Computed values

When AgCuCdGeSe<sub>4</sub> (space group I-4) is calculated with r²SCAN+rVV10, the root-mean-square displacement of germanium along the c axis at 298 K is 0.104 angstrom, the u<sub>rms</sub> of Ge perpendicular to c at 298 K is 0.104 angstrom, the root-mean-square displacement of selenium along the c axis at 298 K is 0.122 angstrom and the u<sub>rms</sub> of Se perpendicular to c at 298 K is 0.125 angstrom.
We ran DFT (r2SCAN) on ordered Ga<sub>0.75</sub>Al<sub>0.25</sub>N (space group Cm) and found that its root-mean-square displacement of nitrogen atoms along a at 298 K is 0.060 angstrom, its rms displacement of N along the b axis at 298 K is 0.060 angstrom and its root-mean-square displacement of nitrogen along the c axis at 298 K is 0.060 angstrom.
When AgCuZnSnTe4 (space group I-4) is calculated with r²SCAN+rVV10, the root-mean-square displacement of silver along the c axis at 298 K is 0.175 angstrom, the u<sub>rms</sub> of Ag perpendicular to c at 298 K is 0.155 angstrom, the root-mean-square displacement of copper along the c axis at 298 K is 0.136 angstrom, the u<sub>rms</sub> of Cu perpendicular to c at 298 K is 0.142 angstrom, the root-mean-square displacement of zinc along the c axis at 298 K is 0.133 angstrom and the u<sub>rms</sub> of Zn perpendicular to c at 298 K is 0.133 angstrom.
We ran DFT (r2SCAN) on Ag<sub>2</sub>CdZn<sub>3</sub>Ga<sub>2</sub>S<sub>8</sub> (space group P1) and found that its root-mean-square displacement of zinc atoms along a at 298 K is 0.110 angstrom, its rms displacement of Zn along the b axis at 298 K is 0.112 angstrom, its root-mean-square displacement of zinc along the c axis at 298 K is 0.111 angstrom, its root-mean-square displacement of gallium atoms along a at 298 K is 0.096 angstrom, its rms displacement of Ga along the b axis at 298 K is 0.096 angstrom and its root-mean-square displacement of gallium along the c axis at 298 K is 0.099 angstrom.
When Cu<sub>2</sub>ZnSiTe<sub>2</sub>Se<sub>2</sub> (space group Fmm2) is calculated with DFT (r2SCAN), the root-mean-square displacement of copper atoms along a at 298 K is 0.125 angstrom, the rms displacement of Cu along the b axis at 298 K is 0.127 angstrom, the root-mean-square displacement of copper along the c axis at 298 K is 0.126 angstrom, the root-mean-square displacement of zinc atoms along a at 298 K is 0.129 angstrom, the rms displacement of Zn along the b axis at 298 K is 0.112 angstrom and the root-mean-square displacement of zinc along the c axis at 298 K is 0.120 angstrom.
When Cu<sub>2</sub>HgSiSeS<sub>3</sub> (space group Cm) is calculated with DFT (r2SCAN), the root-mean-square displacement of sulfur atoms along a at 298 K is 0.097 angstrom, the rms displacement of S along the b axis at 298 K is 0.098 angstrom and the root-mean-square displacement of sulfur along the c axis at 298 K is 0.094 angstrom.
When Sr3Co2O4Cl2 (space group I4/mmm) is calculated with r²SCAN+U, the root-mean-square displacement of chlorine along the c axis at 298 K is 0.106 angstrom and the u<sub>rms</sub> of Cl perpendicular to c at 298 K is 0.105 angstrom.
When Mg(IO<sub>3</sub>)<sub>2</sub> (space group P2<sub>1</sub>) is calculated with DFT (r2SCAN), the root-mean-square displacement of oxygen atoms along a at 298 K is 0.109 angstrom, the rms displacement of O along the b axis at 298 K is 0.129 angstrom and the root-mean-square displacement of oxygen along the c axis at 298 K is 0.112 angstrom.
When Ag2ZnSnTe3S (space group Cm) is calculated with r²SCAN+rVV10, the root-mean-square displacement of sulfur atoms along a at 298 K is 0.118 angstrom, the rms displacement of S along the b axis at 298 K is 0.145 angstrom and the root-mean-square displacement of sulfur along the c axis at 298 K is 0.122 angstrom.
When MnAsO<sub>4</sub>·H<sub>2</sub>O (space group C2/c) is calculated with r²SCAN+U, the root-mean-square displacement of arsenic atoms along a at 298 K is 0.068 angstrom, the rms displacement of As along the b axis at 298 K is 0.071 angstrom, the root-mean-square displacement of arsenic along the c axis at 298 K is 0.072 angstrom, the root-mean-square displacement of oxygen atoms along a at 298 K is 0.088 angstrom, the rms displacement of O along the b axis at 298 K is 0.102 angstrom and the root-mean-square displacement of oxygen along the c axis at 298 K is 0.103 angstrom.
We ran r²SCAN+rVV10 on Ga<sub>2</sub>Te<sub>2</sub>S (space group Cc) and found that its root-mean-square displacement of sulfur atoms along a at 298 K is 0.107 angstrom, its rms displacement of S along the b axis at 298 K is 0.127 angstrom and its root-mean-square displacement of sulfur along the c axis at 298 K is 0.099 angstrom.
We ran r²SCAN+U on CeBr<sub>3</sub> (space group P6<sub>3</sub>/m) and found that its root-mean-square displacement of cerium along the c axis at 298 K is 0.093 angstrom, its u<sub>rms</sub> of Ce perpendicular to c at 298 K is 0.116 angstrom, its root-mean-square displacement of bromine along the c axis at 298 K is 0.113 angstrom and its u<sub>rms</sub> of Br perpendicular to c at 298 K is 0.119 angstrom.
We ran r²SCAN+rVV10 on Ba3In2As4 (space group C2/m) and found that its root-mean-square displacement of indium along the c axis at 298 K is 0.105 angstrom.
When Pd(AsF<sub>6</sub>)<sub>2</sub> (space group P-1) is calculated with r²SCAN+rVV10, the root-mean-square displacement of palladium atoms along a at 298 K is 0.099 angstrom, the rms displacement of Pd along the b axis at 298 K is 0.125 angstrom, the root-mean-square displacement of palladium along the c axis at 298 K is 0.109 angstrom, the root-mean-square displacement of arsenic atoms along a at 298 K is 0.110 angstrom, the rms displacement of As along the b axis at 298 K is 0.132 angstrom and the root-mean-square displacement of arsenic along the c axis at 298 K is 0.115 angstrom.
We ran r²SCAN+rVV10 on CuPt-type In<sub>0.5</sub>Ga<sub>0.5</sub>As and found that its root-mean-square displacement of indium along the c axis at 298 K is 0.109 angstrom, its u<sub>rms</sub> of In perpendicular to c at 298 K is 0.115 angstrom, its root-mean-square displacement of gallium along the c axis at 298 K is 0.104 angstrom, its u<sub>rms</sub> of Ga perpendicular to c at 298 K is 0.103 angstrom, its root-mean-square displacement of arsenic along the c axis at 298 K is 0.099 angstrom and its u<sub>rms</sub> of As perpendicular to c at 298 K is 0.102 angstrom.
When Cu2ZnSiTe3S (space group Cm) is calculated with DFT (r2SCAN), the root-mean-square displacement of sulfur atoms along a at 298 K is 0.094 angstrom, the rms displacement of S along the b axis at 298 K is 0.099 angstrom and the root-mean-square displacement of sulfur along the c axis at 298 K is 0.090 angstrom.
When MgRh2IrO6 (space group R3) is calculated with DFT (r2SCAN), the root-mean-square displacement of magnesium along the c axis at 298 K is 0.070 angstrom, the u<sub>rms</sub> of Mg perpendicular to c at 298 K is 0.068 angstrom, the root-mean-square displacement of rhodium along the c axis at 298 K is 0.052 angstrom, the u<sub>rms</sub> of Rh perpendicular to c at 298 K is 0.049 angstrom, the root-mean-square displacement of iridium along the c axis at 298 K is 0.050 angstrom and the u<sub>rms</sub> of Ir perpendicular to c at 298 K is 0.046 angstrom.
When AgCuVO4 (space group I-4) is calculated with DFT (r2SCAN), the root-mean-square displacement of silver along the c axis at 298 K is 0.178 angstrom, the u<sub>rms</sub> of Ag perpendicular to c at 298 K is 0.112 angstrom, the root-mean-square displacement of copper along the c axis at 298 K is 0.141 angstrom, the u<sub>rms</sub> of Cu perpendicular to c at 298 K is 0.094 angstrom, the root-mean-square displacement of vanadium along the c axis at 298 K is 0.127 angstrom and the u<sub>rms</sub> of V perpendicular to c at 298 K is 0.087 angstrom.
We ran DFT (r2SCAN) on Al5As3S3 (space group Pmm2) and found that its root-mean-square displacement of sulfur atoms along a at 298 K is 0.112 angstrom, its rms displacement of S along the b axis at 298 K is 0.098 angstrom and its root-mean-square displacement of sulfur along the c axis at 298 K is 0.102 angstrom.
We ran r²SCAN+U on ScTi<sub>2</sub>O<sub>5</sub> (space group Cc) and found that its root-mean-square displacement of scandium atoms along a at 298 K is 0.073 angstrom, its rms displacement of Sc along the b axis at 298 K is 0.059 angstrom, its root-mean-square displacement of scandium along the c axis at 298 K is 0.068 angstrom, its root-mean-square displacement of titanium atoms along a at 298 K is 0.058 angstrom, its rms displacement of Ti along the b axis at 298 K is 0.065 angstrom and its root-mean-square displacement of titanium along the c axis at 298 K is 0.065 angstrom.
We ran r²SCAN+U on Y2CrVO8 (space group F222) and found that its root-mean-square displacement of vanadium atoms along a at 298 K is 0.055 angstrom, its rms displacement of V along the b axis at 298 K is 0.070 angstrom, its root-mean-square displacement of vanadium along the c axis at 298 K is 0.070 angstrom, its root-mean-square displacement of oxygen atoms along a at 298 K is 0.083 angstrom, its rms displacement of O along the b axis at 298 K is 0.100 angstrom and its root-mean-square displacement of oxygen along the c axis at 298 K is 0.100 angstrom.
When Rb2CdP2O7 (space group P21/c) is calculated with DFT (r2SCAN), the root-mean-square displacement of rubidium atoms along a at 298 K is 0.153 angstrom, the rms displacement of Rb along the b axis at 298 K is 0.138 angstrom, the root-mean-square displacement of rubidium along the c axis at 298 K is 0.143 angstrom, the root-mean-square displacement of cadmium atoms along a at 298 K is 0.099 angstrom, the rms displacement of Cd along the b axis at 298 K is 0.113 angstrom and the root-mean-square displacement of cadmium along the c axis at 298 K is 0.121 angstrom.
When SmMoO4Cl (space group C2/m) is calculated with DFT (r2SCAN), the root-mean-square displacement of samarium atoms along a at 298 K is 0.084 angstrom, the rms displacement of Sm along the b axis at 298 K is 0.089 angstrom, the root-mean-square displacement of samarium along the c axis at 298 K is 0.082 angstrom, the root-mean-square displacement of molybdenum atoms along a at 298 K is 0.081 angstrom, the rms displacement of Mo along the b axis at 298 K is 0.098 angstrom and the root-mean-square displacement of molybdenum along the c axis at 298 K is 0.076 angstrom.
When Cu<sub>2</sub>HgSiTe<sub>3</sub>S (space group Cm) is calculated with r²SCAN+rVV10, the root-mean-square displacement of copper atoms along a at 298 K is 0.132 angstrom, the rms displacement of Cu along the b axis at 298 K is 0.131 angstrom, the root-mean-square displacement of copper along the c axis at 298 K is 0.135 angstrom, the root-mean-square displacement of mercury atoms along a at 298 K is 0.182 angstrom, the rms displacement of Hg along the b axis at 298 K is 0.131 angstrom and the root-mean-square displacement of mercury along the c axis at 298 K is 0.146 angstrom.
We ran r²SCAN+U on BiFe<sub>2</sub>InO<sub>6</sub> (space group R3) and found that its root-mean-square displacement of oxygen along the c axis at 298 K is 0.084 angstrom and its u<sub>rms</sub> of O perpendicular to c at 298 K is 0.078 angstrom.
When Ag2HgSiTe2Se2 (space group C2) is calculated with r²SCAN+rVV10, the root-mean-square displacement of selenium atoms along a at 298 K is 0.140 angstrom, the rms displacement of Se along the b axis at 298 K is 0.142 angstrom and the root-mean-square displacement of selenium along the c axis at 298 K is 0.138 angstrom.
When CdIn4P4Se (space group R3m) is calculated with r²SCAN+rVV10, the root-mean-square displacement of cadmium along the c axis at 298 K is 0.121 angstrom, the u<sub>rms</sub> of Cd perpendicular to c at 298 K is 0.145 angstrom, the root-mean-square displacement of indium along the c axis at 298 K is 0.110 angstrom, the u<sub>rms</sub> of In perpendicular to c at 298 K is 0.106 angstrom, the root-mean-square displacement of phosphorus along the c axis at 298 K is 0.104 angstrom and the u<sub>rms</sub> of P perpendicular to c at 298 K is 0.101 angstrom.
We ran r²SCAN+U on Mn<sub>6</sub>OF<sub>11</sub> (space group C2) and found that its root-mean-square displacement of fluorine atoms along a at 298 K is 0.116 angstrom, its rms displacement of F along the b axis at 298 K is 0.126 angstrom and its root-mean-square displacement of fluorine along the c axis at 298 K is 0.123 angstrom.
We ran r²SCAN+rVV10 on ordered Sn<sub>0.5</sub>Ge<sub>0.5</sub>Te (space group Pm) and found that its root-mean-square displacement of tellurium atoms along a at 298 K is 0.118 angstrom, its rms displacement of Te along the b axis at 298 K is 0.112 angstrom and its root-mean-square displacement of tellurium along the c axis at 298 K is 0.115 angstrom.
When HgZn(SeCN)4 (space group I-4) is calculated with DFT (r2SCAN), the root-mean-square displacement of nitrogen along the c axis at 298 K is 0.220 angstrom, the u<sub>rms</sub> of N perpendicular to c at 298 K is 0.203 angstrom, the root-mean-square displacement of selenium along the c axis at 298 K is 0.198 angstrom and the u<sub>rms</sub> of Se perpendicular to c at 298 K is 0.190 angstrom.
When NaBiCu2F8 (space group I422) is calculated with DFT (r2SCAN), the root-mean-square displacement of fluorine along the c axis at 298 K is 0.136 angstrom and the u<sub>rms</sub> of F perpendicular to c at 298 K is 0.125 angstrom.
We ran r²SCAN+rVV10 on SrAl<sub>2</sub>Te<sub>4</sub> (space group I422) and found that its root-mean-square displacement of strontium along the c axis at 298 K is 0.154 angstrom, its u<sub>rms</sub> of Sr perpendicular to c at 298 K is 0.122 angstrom, its root-mean-square displacement of aluminum along the c axis at 298 K is 0.096 angstrom, its u<sub>rms</sub> of Al perpendicular to c at 298 K is 0.119 angstrom, its root-mean-square displacement of tellurium along the c axis at 298 K is 0.108 angstrom and its u<sub>rms</sub> of Te perpendicular to c at 298 K is 0.117 angstrom.